DFT results

Q: What does PBEsol on HSE06 geometries give for La on Al's site next to La on Al's site in α-Al2O3 (space group R-3c) (charge -1, spin 1/2, about C1 symmetry, nucleus: Al with 6 O at 1.80 to 2.06 Å, 3.39 Å from the atom with the most spin)?
A: The quadrupole coupling eQVzz/h of ²⁷Al is -10.7 MHz and the net spin on the atom (in its Voronoi cell) is 0.008 electrons.